Calculated properties

InGaZnO4 in the amorphous state, O atom (bonded to 3 In and 1 Zn; 3.69 Å from the defect) at interstitial H (charge -1; as a hydroxyl; nearest metals Ga at 2.4 Å, Zn at 2.6 Å, In at 2.8 Å, Ga at 3.1 Å and Zn at 3.3 Å) / HSE06 on r²SCAN geometries (remark: such values missed their lab check; a learned potential made the glass; metals trap two of the electrons, and in HSE06 such forms are almost never as stable as charge +1; includes a lasting rearrangement of the glass) / C_Q (e²qQ/h) of ¹⁷O -1.53 MHz